elementary step C$_2$H$_4$* → 2CH$_2$* on the Mo(111) surface
functional: rev-vdW-DF2
remark: not checked against measurements
ΔE of reaction with adsorbates at infinite separation: 0.20 eV

CH$_2$OH(ads) → HCHO(ads) + H(ads) on the Ru(0001) surface
functional: rev-vdW-DF2
remark: not checked against measurements
ΔE of reaction with adsorbates at infinite separation: -0.46 eV

reaction Cu(acac)* + O* → Cu* + CH3C(O)2CHC(CH3)O* on Cu(111), acac: acetylacetonate
functional: r2SCAN+rVV10//rev-vdW-DF2
remark: this method puts whole depositions too far uphill
ΔE of reaction with adsorbates at infinite separation: 0.79 eV

amorphous SiO$_2$ surface with an OH density of 4.1 nm⁻², reaction O-[C4H12NSi]* + RuCp2 → O-Ru(C5H5)* + [C4H12NSi]C5H5 (RuCp2 = bis(cyclopentadienyl)ruthenium) at a full inhibitor layer of bis(dimethylamino)dimethylsilane (bound by SiMe2(NMe2)2 + H* → SiC4H12N* + C2H7N; 2.1 per nm²), cell footprint 1.45 nm²
functional: optB88-vdW//r2SCAN+rVV10
remark: not checked against measurements; one patch of a glass that a learned potential made; the slab has a lower form
reaction energy from the separated reactants to the adsorbed products: 2.67 eV
reaction energy including product desorption, relative to the separated reactants: 3.41 eV

the reaction Ir(CH2CHCH2)2* → Ir(CH2CHCH2)* + CH2CHCH2* on Ir(211)
functional: optB88-vdW//rev-vdW-DF2
remark: this method puts whole depositions too far uphill
ΔE of reaction with adsorbates at infinite separation: -0.69 eV

CH$_3$N(CH$_3$)CH$_2$CH$_2$NCH$_3$* → CH$_3$N(CH$_3$)CH$_2$CH$_2$NCH$_2$* + H* on the Si-terminated CoSi$_2$(111) surface
functional: optB88-vdW//rev-vdW-DF2
remark: not checked against measurements
ΔE of reaction with adsorbates at infinite separation: 0.43 eV

hydroxylated monoclinic ZrO2(-111), with 4.5 bridging OH per nm², reaction RuCpEt(CO)2 → Ru(C5H5)Et(CO)* + CO (RuCpEt(CO)2 = dicarbonyl(cyclopentadienyl)(ethyl)ruthenium), 1.33 nm² cell
functional: ωB97M-V//r2SCAN+rVV10
remark: not checked against measurements
reaction energy from the separated reactants to the adsorbed products: -0.50 eV
reaction energy including product desorption, relative to the separated reactants: -0.01 eV
product desorption energy: 0.49 eV

otherwise H-passivated Si(001)-2×1 surface with rebonded SB steps, reaction GeCl2(g) → GeCl2* (addition to dangling bonds; the Ge atom bridges the two sites) at the two atoms of the upper terrace's last dimer (bare Si and bare Si), cell cross-section 4.73 nm² parallel to the surface
functional: rev-vdW-DF2//r2SCAN+rVV10
remark: not checked against measurements
energy of the product relative to the separated reactants: -1.53 eV

the reaction W(N(CH3)2)* + O* → W(CH3NCH2)* + OH* on W(110)
functional: RPBE//rev-vdW-DF2
remark: this method puts whole depositions too far uphill
ΔE of reaction with adsorbates at infinite separation: 0.74 eV

reaction TiI4* + SiH3* → TiI3* + SiH3I* on the Si-terminated C54-TiSi2(111) surface
functional: optB88-vdW//rev-vdW-DF2
remark: this method puts whole depositions too far uphill; a pose with a barely broken bond is lower
ΔE of reaction with adsorbates at infinite separation: 0.02 eV